fluorite CaF₂ | TDDFT on the F centre (PBE0, in an embedded cluster) | mean F-center absorption energy (TDDFT): 3.18 eV | TD-DFT energy of the lowest component of the F-centre absorption band: 3.18 eV | F-band splitting from TDDFT: 0.00 eV